{"compound": "Sr2Co2ScN3", "space_group": "Cmc21", "method": "DFT (r2SCAN)", "net spin moment [μB/atom]": 0.00}
{"compound": "Ni3Mo2N4", "space_group": "Pc", "method": "DFT (r2SCAN)", "calculated band gap [eV]": 0.00}
{"compound": "V2MoO5", "space_group": "P-1", "method": "r²SCAN+U", "max. atomic moment [μB]": 1.69, "magnetization [T]": 0.40, "energetic preference for ferromagnetism over the lowest-lying alternative ordering [meV per magnetic atom]": -19}
{"compound": "Ag2GaAlO4", "space_group": "Pc", "method": "DFT (r2SCAN)", "net spin moment [μB/atom]": 0.00}
{"compound": "RuIr11", "space_group": "P-1", "method": "DFT (r2SCAN)", "D_calc [g/cc]": 21.68, "energy above the convex hull of competing phases [meV atom⁻¹]": 7, "cohesive energy per atom [eV atom⁻¹]": 7.07, "DOS at the Fermi level [per eV per atom]": 0.83}
{"compound": "Al2Te2S", "space_group": "P21/c", "method": "r²SCAN+rVV10", "ΔEf [eV atom⁻¹]": -0.73}
{"compound": "SrSc2O2", "space_group": "P4/mmm", "method": "DFT (r2SCAN)", "ΔEf [eV atom⁻¹]": -2.48}
{"compound": "Zr4V3CrAs4", "space_group": "P21/m", "method": "PBEsol+DMFT at 600 K with a fixed double counting", "magnetic-ion character at the poorer band edge in DMFT, set to 0 if gapless or if a wide band determines the gap [%]": 0.00}